Calculated properties

We ran LC-ωPBE-D3(BJ)/SMD//B3LYP-D4 on the aqueous-phase reaction SiH3-SiH3 + HF2⁻ (Si–Si cleavage, Si cluster model) (1 explicit waters beyond the reactants, c(etchant) = 1 mol/L, associative) (remark: this method missed its lab check; with so few waters the barrier may be far off) and found that its Gibbs energy of activation at 25 °C taken as the largest increase from the reactants or any preceding minimum is 111.1 kJ mol⁻¹ and its log10 of the reaction rate per bond in 1/s from the Eyring equation at 25 °C with 1 M etchant is -6.7.

We ran DFT-PBEsol on m-HfO2 (space group P21/c) with substitutional Al at 3.12% and Y at 3.12% of cation sites plus charge-compensating vacancies at 1.56% of O sites (σ = 0, single SQS configuration, Hf30AlYO63) (remark: not checked against measurements) and found that its tr(ε_∞)/3 is 4.87.